Computed values

HfSiC2 [P63mc] by GGA-PBEsol => elastic constant C13 127.7 GPa, elastic constant C33 267.7 GPa, elastic constant C44 29.91 GPa
Cr$_{2}$CO [P-6m2, No. 187] by GGA-PBE (remark: doubtful) => elastic constant C13 167.9 GPa, elastic constant C33 678.4 GPa, elastic constant C44 106.6 GPa, Poisson's ratio (Hill average) 0.282, longitudinal speed of sound in a polycrystal 8.699 km/s, transverse speed of sound in a polycrystal 4.793 km/s
Mg2Zn3O5 [I-4m2] by GGA-PBEsol => elastic constant C13 122.0 GPa, elastic constant C33 157.4 GPa, elastic constant C44 69.55 GPa
In3GaS4 [P3m1] by PBE+D3(BJ) => elastic constant C13 12.20 GPa, elastic constant C33 39.52 GPa, elastic constant C44 9.82 GPa, Poisson's ratio (Hill average) 0.264
Al$_{3}$PAs$_{2}$ [P3m1, No. 156] by GGA-PBE => elastic constant C13 36.13 GPa, elastic constant C33 144.3 GPa, elastic constant C44 37.02 GPa, Poisson's ratio (Hill average) 0.257, Vickers hardness (empirical estimate) 6.331 GPa, longitudinal speed of sound in a polycrystal 6.329 km/s